DFT results

| Crystal | Symmetry | Case | Functional | Remark | Calculated energy band gap [eV] | measured |
|---|---|---|---|---|---|---|
| C6H8N10O10 | #2 | pressurized to 6 GPa | HSE06+D3 | - | 3.25 | - |
| SnGeSi6 | I-4 | - | DFT-HSE06 | - | 1.06 | - |
| C7H4BrNO | P21 | at 2 GPa | HSE06+D3 | - | 3.47 | - |
| C9H5N | #2 | - | HSE06+D3(BJ) | - | 3.80 | - |
| Ba2MgMnO6 | #225 | - | LAK | - | 0.00 | - |
| MnZr3O | Cmcm | - | DFT-HSE06 | - | 0.00 | - |
| Ga3Al5N7As | #156 | - | LAK | - | 0.00 | - |
| ScTiAg4 | #123 | at the lattice parameters of ScTiCu4 | SOGGA | - | 0.00 | - |
| VNi7 | #225 | - | SCAN+rVV10 | doubtful | 0.00 | - |
| Ta3NbCo8Ga4 | #221 | without spin polarization | DFT (LDA) | - | 0.00 | - |
| B2 TiRu | Pm-3m | -1.5% uniaxial strain along [111], other dimensions held | TPSS | - | 0.00 | unstrained TiRu (B2, Pm-3m): band gap = 0 eV (a metal, no gap) |
| Bi2TeO6 | #64 | pressurized to 6 GPa | DD-r2SCANH | - | 3.37 | - |
| NaBaAgHfS4 | #113 | - | DFT-PBEsol | - | 1.67 | - |
| Co2AlSi | #225 | antiferromagnetic order between adjacent (001) planes | HSEsol | - | 0.00 | - |
| In5GaTe8 | I-4 | at 2 GPa | DFT-HSE06 | - | 0.00 | - |
| Rb2AgF5 | #123 | ε_[100] = -0.5%, uniaxial | DFT-PBEsol | - | 0.00 | - |
| La6SiPb2 | Amm2 | - | DFT-HSE06 | - | 0.00 | - |
| CsRbPb2Br6 | #123 | - | DFT-PBEsol | - | 1.44 | - |
| MnPdSb4 | #10 | ↑↑↓↓ spin order | HSEsol | - | 0.00 | - |
| K2TeBrCl5 | #107 | uniaxially strained by +2.4% along [100], zero transverse strain | B3PW91 | - | 3.46 | - |
| Zr2SnS6 | P-3m1 | -3.6% biaxial strain in the (0001) plane, other dimensions held | AK13 | - | 1.27 | - |
| BaCu2O2 | #141 | - | GW (G0W0 from r2SCAN) | - | 2.02 | - |
| ScCo2Ga | #63 | - | HSE12s | - | 0.00 | - |
| Ag7Al | #69 | +1.5% [010]/[100] shear strain | optB88-vdW | - | 0.00 | - |